Calculated properties

Si hopping along O-Si⁴⁺-O in amorphous SiO2, model B (around 1: Si-O-Si 117° and 130°) was studied in PET-MAD (a learned potential), where its energy after the jump minus energy before equals -0.0288 eV and its diffusion barrier equals 0.615 eV.
Within PET-MAD (a learned potential, unrelaxed), sample 17 of the Si0.5Ge0.5/amorphous Ti0.50(Si,Ge)0.50 junction with Si replaced by C at site 1 of plane 1 (neighbour shell of 1 Ti, 1 Ge and 3 Si) is found to have a segregation energy relative to the bulk of -0.272 eV.
an O adlayer on a monolayer Ir film on Os(0001) under an imposed strain of -4.5% was studied in r2SCAN (VASP, free layers: 2, k points: 12, layers: 4, spin orbit: False), where its energy of adsorption of oxygen at 1/4 ML surface coverage equals -1.43 eV, its differential O adsorption energy from 1/4 to 1/2 ML equals -1.07 eV, its change in surface work function upon adsorption of 1/4 ML equals 0.43 eV and its O–surface stretching frequency at 1/4 ML equals 544 1/cm.
Ga hopping along Ge(for Si³⁺)-O-Si⁴⁺ at a Si(110)/SiO2 interface, model A (across 1: Si-O-Si 125°) at -1.2% strain with charge +1 was studied in PET-MAD (a learned potential), where its energy after the jump minus energy before equals 1.44 eV and its diffusion barrier equals 1.56 eV.
the phosphorus impurity occupying silicon site 4 in plane 2, surrounded by 4 Si, at an amorphous Pt0.50Si0.50 contact on silicon (sample 2) was studied in r2SCAN (VASP, unrelaxed), where its segregation energy relative to the bulk equals -0.818 eV and its ΔSBH for electrons equals -0.465 eV.
the Si(III)–GeH2–Si(IV) migration path of O at the Si(111)–SiO2 boundary (structure A, bridging O replaced by GeH2, across site 22, Si–O–Si = 141°, -2.4% strain) was studied in PET-MAD (a learned potential), where its energy of formation relative to the atom in the silicon crystal equals -0.405 eV and its energy after the jump minus energy before equals -0.561 eV.
Within r2SCAN (our DFT code, relaxing), a Σ17(530) grain boundary in W with S at interstitial site 1 and Cl at the tight substitutional site is found to have an E_seg per defect of -3.15 eV, a grain boundary energy of -0.667 J m-2 and a grain boundary excess volume of 1.40 Å.
the Σ3(112) GB in Mo with a vacancy at its large-volume site, in a 2× supercell was studied in LDA (VASP, on a learned potential's structure), where its E_seg per defect equals -0.336 eV and its grain boundary energy equals 2.40 J m-2.
O/Ru(0001) after exposure to 1 L of O2 at 450 K was studied in PET-MAD (a learned potential), where its E_ads of the last O atoms equals -3.63 eV and its mean ΔE_ads per adsorbed O atom equals -3.60 eV.
Within a tunnelling model on r2SCAN (VASP, relaxed), the phosphorus impurity occupying silicon site 1 in plane 4, surrounded by 4 Si, at an amorphous Co0.50Si0.50 contact on silicon (sample 2) is found to have a log base 10 of the area-specific contact resistance in Ω cm² of -9.46.
C for Si in plane 1 (site 1, with 1 Ti and 4 Si as neighbours) at a contact of amorphous Ti0.50Si0.50 on Si, wide sample 10 was studied in HSE06 + SOC, where its segregation energy relative to the bulk equals -0.392 eV and its ΔSBH for electrons equals 0.0383 eV.
the gallium dopant occupying germanium site 4 in atomic plane 1, surrounded by 2 Ti, 1 Ge and 2 Si atoms, in sample 4 of the interface between Si0.5Ge0.5 and amorphous Ti0.33(Si,Ge)0.67 was studied in PET-MAD (a learned potential, unrelaxed), where its segregation energy relative to the bulk equals 0.118 eV.